Calculated properties

HSEsol run on Ca2MnI6, point defect Te_{I} in a sheet, 1 in 24 finished: theoretical widest gap in the density of states around E_F = 2.537 eV, theoretical electronic gap between occupied and empty levels = 1.180 eV, total spin moment per cell = 19 μB, maximum spin magnetic moment on a single atom = 4.555 μB
BEEF-vdW run on MgMnZn6 (Amm2, #38) finished: magnetic moment per atom = 0.34 Bohr magnetons per atom